Calculated properties

ωB97M-V//ωB97X-D3(BJ) run on gas-phase proton-transfer reaction MoO2Br2 + HI → MoO2BrI + HBr finished: Eckart tunneling correction factor for the highest transition state at 100 °C = 1.2, Eckart tunneling correction factor for the highest transition state at 200 °C = 1.1, Eckart tunneling correction factor for the highest transition state at 300 °C = 1.1, Eckart tunneling correction factor for the highest transition state at 400 °C = 1.1